Computed values

ordered Hg$_{0.5}$Zn$_{0.5}$S$_{0.5}$Te$_{0.5}$ in P2, No. 3; rVV10; enthalpy of formation -0.27 eV/atom
CdSe in Pmmn, No. 59; LDA (remark: doubtful: it includes the strain energy of another functional's geometry); enthalpy of formation -0.43 eV/atom [lab value: CdSe (P63mc): formation enthalpy -144.8 kJ/mol, or -0.7504 eV/atom]
Y$_3$Ag$_2$Al in P4/mmm, No. 123; r2SCAN; enthalpy of formation -0.40 eV/atom
Hf$_3$V$_2$S$_{10}$ in C2/m, No. 12, nanosheet, 1L; MACE-MPA-0 (machine-learned potential) (remark: doubtful: it includes the strain energy of another functional's geometry); enthalpy of formation -1.26 eV/atom